Computed values

r2SCAN+rVV10 shifted to the HSE06 gap gives C16H10N4O2 in P-1 a n (λ = 589 nm, E at 55° to c) of 1.77, a real part of the refractive index at 589 nm with the electric field 31° off the a axis of 1.89 and a refractive index for 589 nm light polarised at an angle of 29° to the b-axis of 2.14.

r²SCAN gives the thallium bismuth tungsten oxide TlBiW2O8 in C2/c an electron effective mass of 1.10 m_e.

r2SCAN shifted to the HSE06 gap gives the sodium indium fluoride NaInF4 in P3_1 a photon energy hν at the 1 per micron onset of direct absorption of 6.82 eV, a computed absorption onset energy minus bandgap of 0.26 eV, a photon energy hν at the 10 per micron onset of direct absorption of 7.46 eV, a linear absorption coefficient (direct transitions, 589 nm) of 0.00 per μm and an ideal solar cell efficiency η (thickness L = 0.5 μm, direct absorption) of 0.0 %.

r²SCAN gives the Hf-Cu-Bi compound Hf2CuBi3 in P-4m2 an average volume per atom of 23.5 Å³ per atom.

r²SCAN gives the Sr-Ag-Zn compound SrAg6Zn2 in P4/mmm a mean Sr Bader volume of 19.4 Å^3, a mean Ag Bader volume of 19.5 Å^3 and a mean Zn Bader volume of 19.1 Å^3.

r²SCAN gives La2EuPt3Pb3 in Amm2 a Pb 6p orbital occupancy per atom of 2.6 and a Pb 6p-band center vs. EF (occupied states) of -2.67 eV.

r2SCAN+U+rVV10 gives LiAgCuBr4 in Imma a formation energy of -0.77 eV/atom.

r²SCAN gives Heusler TbPd2Sn a real dielectric function ε1(633 nm) of -4.6 and an imaginary dielectric function ε2(633 nm) of 12.

r²SCAN gives the Sc-Pt-In compound Sc2Pt2In in P4/mbm a partial DOS of Sc 3d states at EF per eV and Sc atom of 0.58, a partial DOS of Pt 5d states at EF per eV and Pt atom of 0.14, a partial DOS of In 5s states at EF per eV and In atom of 0.033 and a partial DOS of In 5p states at EF per eV and In atom of 0.57.

r2SCAN+U+rVV10 predicts that the potassium calcium titanium bromide KCaTiBr6 in C2/c has a formation energy of -1.83 eV/atom.

r²SCAN gives the Hf-Mo-Pd compound Hf3Mo2Pd in Cmmm a molybdenum electric field gradient (Vzz) of -4.80 ×10²¹ V/m², an EFG asymmetry parameter η at the Mo site of 0.48, a size of the Mo NMR quadrupolar coupling CQ of 2.55 MHz, a highest NQR transition frequency for Mo of 0.735 MHz, a palladium electric field gradient (Vzz) of 10.0 ×10²¹ V/m² and an EFG asymmetry parameter η at the Pd site of 0.21.

r²SCAN predicts that Y4SnCBi in Cmcm has a first-neighbor distance r(Y–C) of 2.41 Å, a first-neighbor distance r(Y–Sn) of 3.17 Å and a first-neighbor distance r(Y–Bi) of 3.19 Å.